Computed values

Compound & Symmetry & System & Functional & Remark & Result \\
\hline
Ga in place of one N atom 0.8 Å below the N-terminated ε-TaN(10-11) surface & - & Ga relaxes off the site & rev-vdW-DF2 & this method missed its lab check on pure metals & energy of substituting Ga for N, with Ga supplied by gaseous GaH3 minus 3/2 H2 and N released as gaseous NH3 minus 3/2 H2 -0.18 eV; segregation energy relative to the equivalent site 4.8 Å below the surface (negative if this site is favored) -5.86 eV \\
decomposition of adsorbed Al(acac)I2 to adsorbed Al(acac)I plus one I adatom on the Al/Ir termination of IrAl(110) & - & acac: acetylacetonate & RPBE//rev-vdW-DF2 & this method puts whole depositions too far uphill & ΔE of reaction with adsorbates at infinite separation -0.77 eV \\
ordered Ga0.875Al0.125As & F-43m & W substituting for Al, alloy with ordered site occupancies & r²SCAN & this charge state isn't settled & nearest-neighbor W-As distance (charge state 0) 2.44 Å; Δr(W) from the lattice site, q = 0 0.03 Å \\
In-Ga-Zn oxide (amorphous, 3:2:1 metal atomic ratio) & - & metal atom (of those within 4 Å) whose 1s level changes most at an O vacancy (charge +2) & HSE06 ΔSCF on r²SCAN geometries & not checked against measurements; a learned potential made the glass; without the cell's charged background, about 0.2 eV higher per unit of positive charge; some sites aren't minima in HSE06; some sites include a lasting rearrangement of the glass & In 3d ⟨ΔEb⟩ over 18 In sites (zero at the mean In binding energy of the film without defects) 0.49 eV; In 3d XPS binding-energy shift from the element's average in the defect-free film (lowest of 18 sites occupied by In) 0.17 eV; In 3d core-level binding energy shift relative to the In average in the defect-free film (maximum over 18 sites where the atom is In) 0.83 eV \\
Sb on Si's site near the interface of SiO2 on the polar faces of 4H-SiC & - & 1.3 Å into the 4H-SiC from interface 2, the C face, (000-1), of 4H-SiC against SiO2, at a site bonded to 4 C & HISS & one site in one model; a metastable level in HSE06; includes a wider rearrangement of the stack; not converged with the cell's size; the same calculation in HSE06 missed its lab check & 0/-1 trap level above the valence band edge of 4H-SiC 1.22 eV \\
a 3-atom Mn cluster on bare TaC(100) & - & lowest form found, unreacted with the surface & RPBE & the same calculation in r2SCAN+rVV10 missed its lab check; its magnetic state differs between methods & energy gain per atom on clustering of isolated adatoms (positive if clustering is favourable) 0.57 eV; energy cost of splitting off one atom as an isolated adatom 0.78 eV; average energy per atom needed to remove all atoms of the cluster from the surface to vacuum as free atoms 2.26 eV \\
vacant O site near the boundary between Al2SiO5 and GaN(0001) & - & 2.4 Å into the amorphous Al2SiO5 from interface 1, the Ga face, (0001), of GaN against Al2SiO5, total charge +1, reaction: among the atoms of Si-H-Si, a step that breaks O-Al, O-Si, O-Al and Si-H and forms O-H, Al-O and Si-Si & HSE06 & one path at one site in one model; a more direct path may be much lower; the products have a lower arrangement; not checked against measurements & reverse barrier 1.89 eV \\
ordered Ga0.125Al0.875N & Cm & Ag substituting for Al, atomically ordered alloy, substitution at the 2a Wyckoff site, 4 neighbouring N atoms, average site–N distance 1.90 Å & DD-RSH-CAM & - & nearest-neighbor Ag-N distance (charge state -2) 2.25 Å; Δr(Ag) from the lattice site, q = -2 0.11 Å \\
reaction Al(Me-amd)* → Al* + Me-amd* on Co(0001) & - & Me-amd: N,N'-dimethylacetamidinate & harmonic transition-state theory on rev-vdW-DF2 & this method missed its lab check on barriers & log10 of the rate constant of the forward reaction in s⁻¹ at 200 °C 0.0; log10 of the rate constant of the forward reaction in s⁻¹ at 300 °C 1.9; log10 of the rate constant of the forward reaction in s⁻¹ at 400 °C 3.2; log10 of the reverse reaction rate per site in s⁻¹ at unit coverages and 300 °C 10.5 \\
cubic GaAs & - & pair made of an interstitial H atom and an As-site vacancy, μ_tot(q = -1) = 1 μB, μ_tot(q = -2) = 0 μB & r²SCAN & one charge is never the lowest (negative U); the same atoms are lower as another defect; such values missed their lab check & lattice relaxation energy in charge state -2, starting from the relaxed structure of charge state -1 0.68 eV \\
the gas-phase oxidative addition Mo(C6H6)(CO)2 + SiH2Cl2 → Mo(SiH2Cl)(C6H6)Cl(CO)2 & - & - & PW6B95-D3(BJ)//ωB97X-D3(BJ) & the same calculation in ωB97M-V missed its lab check on activation energies; part of the path wasn't followed, so the barrier may be higher & activation enthalpy ΔH‡ at 298 K for the singlet pathway from isolated reactants -56.3 kJ mol⁻¹ \\
(2×2)-O_fcc/Ir(111) at θ_O = 0.25 & - & N atom (in C2H7NSi; bonded to 2 C and Si, and to Ir of the surface) of reacted SiH3(NMe2) (split into C2H7NSi (on Ir and O), H (on Ir) and OH (with O from the slab, with no bond to the surface)), surface coverage 0.98 nm⁻² & RPBE ΔSCF on r²SCAN+rVV10 geometries & its lab check passed, but had no case like this; other products may be lower & EB(N 1s) (EF = 0, calibrated to one experimental line) 398.69 eV \\